Simulation summary

- cubic yttrium oxide, silicon substitutional on yttrium adjacent to a hafnium substitutional on yttrium (SiY–HfY), charge -2, C1 symmetry: RPBE at r2SCAN's lattice mean Si–O distance (defect Si to 2 O neighbours) 1.801 angstrom